Calculated properties

PBEsol run on CrRu3 in P63/mmc, (0001) surface, 4.2 Å film finished: work function = 5.00 eV
r2SCAN run on Y3AuZn2 in P4/mmm, (110) surface, 5.0 Å film finished: work function = 3.40 eV
HSE06 run on Ag₄CuAl₃ in P2/m, (110)-oriented surface, 4.9 Å thin film finished: work function = 4.41 eV
r2SCAN run on VZnGa₂ in I-4m2, (100)-oriented surface, 3.6 Å thin film (remark: doubtful: the cells may differ in a second way, such as a distortion that only some of them made, so their differences needn't come from the stated change) finished: work function = 4.32 eV
PBEsol run on YScIrZn in F-43m, (110)-oriented surface, 9.5 Å thin film finished: work function = 3.38 eV
optB88-vdW run on Y₈C₄Bi in C2/m, (110)-oriented surface, 3.5 Å thin film finished: work function = 1.67 eV
r2SCAN run on ZrGa₂Al in I-4m2, (100)-oriented surface, 7.7 Å thin film finished: work function = 4.34 eV
HSE06+D3(BJ) run on NbTi2SnS8 in C2, sheet, 2 layers finished: work function = 5.67 eV
vdW-DF-cx run on La2IrAg in R-3m, (11-20) surface, 4.2 Å film finished: work function = 2.59 eV
r2SCAN+D3(BJ)-ATM run on Ti6CN2 in P42/mnm, (001) surface, 4.6 Å film finished: work function = 3.24 eV
r2SCAN+D3(BJ)-ATM run on In₄HgTe₃ in P2/c, (010)-oriented surface, 8.7 Å thin film finished: work function = 4.71 eV
r2SCAN run on TiAl₃N₄ in I4/mmm, (100)-oriented surface, 10.3 Å thin film finished: work function = 2.00 eV
HSE06 run on HfPtPd2 in I4/mmm, (100) surface, 5.9 Å film finished: work function = 4.27 eV
HSE06 run on NiCu₂Al₂, (010) slab, ~7 Å slab cut parallel to {001} of the tetragonal parent structure, with Sn occupying the outermost Al sites finished: work function = 4.44 eV
LDA run on Hf3Zr2Mn in Cmmm, (100) surface, 9.7 Å film finished: work function = 4.04 eV
TM run on Ba₃Au₂Ge₄, (001) slab, thickness ≈ 9 Å, indices referred to the ordered cell finished: work function = 3.26 eV
BEEF-vdW run on Au₂Al in Cmc2₁, (010)-oriented surface, 17.7 Å thin film finished: work function = 4.91 eV
rVV10 run on NbFe₂Te₃ in P2₁/m, two-dimensional (2D) nanosheet, layer number N = 1 finished: work function = 4.53 eV
PBEsol run on RhCu4Al5 in P4/m, (101) surface, 10.9 Å film finished: work function = 4.43 eV
HSE03+SOC run on Sc₃Ir₂Cu in P4/mmm, (110)-oriented surface, 8.9 Å thin film finished: work function = 3.91 eV
PBEsol run on Fe₄Co₄PtNi in Amm2, (010)-oriented surface, 3.6 Å thin film finished: work function = 4.78 eV
HSE06 run on Y₅HfN₆ in C2/m, (010)-oriented surface, 10.1 Å thin film finished: work function = 2.73 eV
r2SCAN run on RhNiSi₄ in R-3m, (11-20)-oriented surface, 3.9 Å thin film finished: work function = 4.64 eV
HSE06 run on Ir₃Zn in I4/mmm, (100)-oriented surface, 7.6 Å thin film finished: work function = 5.17 eV